Computed values

With HSE06-D3(BJ)//r2SCAN+rVV10, we obtain for the reaction Hf* + 4 F* + 3 SiCl4(g) → Hf vacancy + HfFCl3(g) + 3 SiFCl3(g) at a top Hf atom (originally bonded to 5 F and 1 O) on a-HfO₂ surface, F surface density 6.7 nm⁻² (1.19 nm² cell) (remark: r2SCAN+rVV10 missed its lab check on which materials etch; one patch of a glass that a learned potential made; the surface is metastable, as it has a lower form) an overall reaction energy per atom removed of 3.05 eV.

Calculations on the reaction Al* + 3 F* + Si(CH3)3(OCH3)(g) → Al vacancy + AlF2(OCH3)(g) + SiF(CH3)3(g) at a top Al atom (originally bonded to 2 O and 2 F) on a-Al₂O₃ surface, F surface density 7.2 nm⁻² (1.11 nm² cell) with HSE06-D3(BJ)//r2SCAN+rVV10 (remark: r2SCAN+rVV10 missed its lab check on which materials etch; one patch of a glass that a learned potential made; the surface is metastable, as it has a lower form) yield an overall reaction energy per atom removed of 3.16 eV.

With HSE06-D3(BJ)//r2SCAN+rVV10, we obtain for the reaction Al* + 3 F* + 3 H2(g) → Al vacancy + AlH3(g) + 3 HF(g) at a top Al atom (originally bonded to 5 F) on alpha-AlF₃ (01-12), 5-fold coordinated site (1.92 nm² cell) (remark: r2SCAN+rVV10 missed its lab check on which materials etch) an overall reaction energy per atom removed of 10.05 eV.

Calculations on the reaction La* + 3 F* + SiCl4(g) → La vacancy + LaF2Cl(g) + SiFCl3(g) at a top La atom (originally bonded to 9 F) on (0001) facet of LaF₃ (1.33 nm² cell) with HSE06-D3(BJ)//r2SCAN+rVV10 (remark: r2SCAN+rVV10 missed its lab check on which materials etch) yield an overall reaction energy per atom removed of 5.38 eV.

With ωB97M-V//r2SCAN+rVV10, we obtain for the reaction Co* + 2 Cl* + 2 HCOOH(g) → Co vacancy + Co(HCOO)2(g) + 2 HCl(g) at a top Co atom (originally bonded to 5 Cl) on CoCl2(10-14) (1.49 nm² cell) (remark: r2SCAN+rVV10 missed its lab check on which materials etch) an overall reaction energy per atom removed of 3.40 eV.

Calculations on the reaction Hf* + 4 F* + Sn(acac)2(g) → Hf vacancy + HfF3(acac)(g) + SnF(acac)(g) at a top Hf atom (originally bonded to 6 F) on HfF4(100) (1.52 nm² cell) with rev-vdW-DF2//r2SCAN+rVV10 (remark: r2SCAN+rVV10 missed its lab check on which materials etch) yield an overall reaction energy per atom removed of 2.25 eV.

Calculations on the reaction Hf* + 4 F* + 2 HCOOH(g) → Hf vacancy + HfF2(HCOO)2(g) + 2 HF(g) at a top Hf atom (originally bonded to already come out onto the surface, 6.3 Å from its site, and has 6 F) on surface-fluorinated monoclinic HfO₂(-111) (F coverage: 18.3 atoms/nm²) (in a rebuilt form of the surface, 1.31 nm² cell) with HSE06-D3(BJ)//r2SCAN+rVV10 (remark: r2SCAN+rVV10 missed its lab check on which materials etch; the surface has many rebuilt forms, and lower ones may exist; the surface is metastable, as it has a lower form) yield an overall reaction energy per atom removed of 2.98 eV.

With rev-vdW-DF2//r2SCAN+rVV10, we obtain for the reaction Hf* + 4 F* + 4 Si(CH3)3(OCH3)(g) → Hf vacancy + Hf(OCH3)4(g) + 4 SiF(CH3)3(g) at a top Hf atom (originally bonded to 6 F) on (100) facet of HfF₄ (1.52 nm² cell) (remark: r2SCAN+rVV10 missed its lab check on which materials etch) an overall reaction energy per atom removed of 2.46 eV.

With RPBE//r2SCAN+rVV10, we obtain for the reaction Ti* + 4 Hacac(g) → Ti vacancy holding 4 H + Ti(acac)4(g) at a top Ti atom (originally bonded to 5 O) on bare anatase TiO₂(101) (1.55 nm² cell) (remark: r2SCAN+rVV10 missed its lab check on which materials etch) an overall reaction energy per atom removed of 1.09 eV.

Calculations on the reaction Zr* + 4 F* + CF3COOH(g) → Zr vacancy + ZrF3(CF3COO)(g) + HF(g) at a top Zr atom (originally bonded to 6 F) on β-phase ZrF₄(100) (1.54 nm² cell) with ωB97M-V//r2SCAN+rVV10 (remark: r2SCAN+rVV10 missed its lab check on which materials etch) yield an overall reaction energy per atom removed of 3.75 eV.

Calculations on the reaction Ga* + 3 F* + TMEDA(g) → Ga vacancy + GaF3(TMEDA)(g) (TMEDA = tetramethylethylenediamine) at a top Ga atom (originally bonded to 5 F) on GaF3(01-12) at its fivefold site (2.01 nm² cell) with r2SCAN+rVV10 (remark: not checked against measurements) yield an overall reaction energy per atom removed of 2.39 eV.

With RPBE//r2SCAN+rVV10, we obtain for the reaction Sn* + 4 F* + 3 Hhfac(g) → Sn vacancy + SnF(hfac)3(g) + 3 HF(g) at a top Sn atom (originally bonded to 6 F) on SnF4(001) (1.65 nm² cell) (remark: r2SCAN+rVV10 missed its lab check on which materials etch) an overall reaction energy per atom removed of 2.22 eV.

With rev-vdW-DF2//r2SCAN+rVV10, we obtain for the etch reaction Ni(s) + 2 PF3(g) → Ni(PF3)2(g) of Ni(s) (Fm-3m) (remark: only r2SCAN+rVV10 has a lab check's verdict) an overall reaction energy per atom removed of 1.07 eV.

With r2SCAN+rVV10, we obtain for the reaction Zn* + 2 F* + 2 NH3(g) → Zn vacancy + ZnF2(NH3)2(g) at a top Zn atom (originally bonded to 4 F and 1 O) on fluorinated hexagonal wurtzite (P6_3mc) ZnO(10-10) with 11.9 F/nm² (1.34 nm² cell) (remark: not checked against measurements; the surface is metastable, as it has a lower form) an overall reaction energy per atom removed of 0.92 eV.

With rev-vdW-DF2//r2SCAN+rVV10, we obtain for the etch reaction MgCl2(s) + CH4(g) → MgCl(CH3)(g) + HCl(g) of bulk MgCl2 (R-3m) (remark: only r2SCAN+rVV10 has a lab check's verdict) an overall reaction energy per atom removed of 4.51 eV.

With ωB97M-V//r2SCAN+rVV10, we obtain for the reaction Zn* + 2 Cl* + HCOOH(g) → Zn vacancy + ZnCl(HCOO)(g) + HCl(g) at a top Zn atom (originally bonded to 4 Cl) on (100)-oriented δ-ZnCl₂ surface (1.82 nm² cell) (remark: r2SCAN+rVV10 missed its lab check on which materials etch) an overall reaction energy per atom removed of 2.99 eV.

With rev-vdW-DF2//r2SCAN+rVV10, we obtain for the reaction Sc* + 3 F* + 2 H(Me2amd)(g) → Sc vacancy + ScF(Me2amd)2(g) + 2 HF(g) (Me2amd = N,N'-dimethylacetamidinate) at a top Sc atom (originally bonded to 5 F) on ScF3(100) at its fivefold site (1.62 nm² cell) (remark: r2SCAN+rVV10 missed its lab check on which materials etch; the vacancy's form may be peculiar to r2SCAN+rVV10) an overall reaction energy per atom removed of 5.53 eV.

Calculations on the reaction In* + 3 HCl(g) + 2 pyridine(g) → In vacancy holding 3 H + InCl3(py)2(g) (py = pyridine) at a top In atom (originally bonded to 5 O) on clean (111) surface of bixbyite In₂O₃ (1.78 nm² cell) with RPBE//r2SCAN+rVV10 (remark: not checked against measurements) yield an overall reaction energy per atom removed of -2.88 eV.

With RPBE//r2SCAN+rVV10, we obtain for the reaction Zn* + 2 F* + HCl(g) → ZnFCl(g) + HF(g) at the added Zn atom (originally bonded to 5 F) on ZnF2(110) with one added ZnF2 unit (1.65 nm² cell) (remark: r2SCAN+rVV10 missed its lab check on which materials etch) an overall reaction energy per atom removed of 0.10 eV.

Calculations on the reaction Y* + 3 F* + 3 CH4(g) → Y vacancy + Y(CH3)3(g) + 3 HF(g) at a top Y atom (originally bonded to 8 F) on (010) facet of YF₃ (1.66 nm² cell) with r2SCAN+rVV10 (remark: this method missed its lab check on which materials etch) yield an overall reaction energy per atom removed of 14.86 eV.

With r2SCAN+rVV10, we obtain for the reaction Y* + 3 Hacac(g) → Y vacancy holding 3 H + Y(acac)3(g) at a top Y atom (originally bonded to 5 O) on clean (111) surface of bixbyite Y₂O₃ (1.94 nm² cell) (remark: this method missed its lab check on which materials etch) an overall reaction energy per atom removed of -1.65 eV.

With rev-vdW-DF2//r2SCAN+rVV10, we obtain for the reaction Ca* + 2 F* + CH3COOH(g) → Ca vacancy + CaF(CH3COO)(g) + HF(g) at a top Ca atom (originally bonded to 7 F) on (111) facet of CaF₂ (1.52 nm² cell) (remark: r2SCAN+rVV10 missed its lab check on which materials etch) an overall reaction energy per atom removed of 5.57 eV.

With r2SCAN+rVV10, we obtain for the reaction Mg* + 2 F* + SiCl4(g) → Mg vacancy + MgFCl(g) + SiFCl3(g) at a top Mg atom (originally bonded to 5 F) on (110) facet of MgF₂ (1.58 nm² cell) (remark: this method missed its lab check on which materials etch) an overall reaction energy per atom removed of 5.45 eV.

With r2SCAN+rVV10, we obtain for the etch reaction LaCl3(s) + 2 pyridine(g) → LaCl3(py)2(g) (py = pyridine) of bulk LaCl3 (P63/m) an overall reaction energy per atom removed of 1.03 eV.

With HSE06-D3(BJ)//r2SCAN+rVV10, we obtain for the etch reaction NiCl2(s) + 2 Htfac(g) → Ni(tfac)2(g) + 2 HCl(g) (tfac = trifluoroacetylacetonate) of bulk crystalline NiCl₂ (R-3m) (remark: only r2SCAN+rVV10 has a lab check's verdict; another spin state is close in energy) an overall reaction energy per atom removed of 2.20 eV.

Calculations on the reaction Ni* + 2 CH3OH(g) → Ni vacancy holding 2 H + Ni(OCH3)2(g) at a top Ni atom (originally bonded to 5 O) on adsorbate-free NiO(100) (1.38 nm² cell) with ωB97M-V//r2SCAN+rVV10 (remark: r2SCAN+rVV10 missed its lab check on which materials etch) yield an overall reaction energy per atom removed of 2.42 eV.

With RPBE//r2SCAN+rVV10, we obtain for the etch reaction Co(s) + 2 HCl(g) + CO(g) → CoCl2(CO)(g) + H2(g) of Co(s) (P63/mmc) (remark: only r2SCAN+rVV10 has a lab check's verdict; another spin state is close in energy) an overall reaction energy per atom removed of 0.09 eV.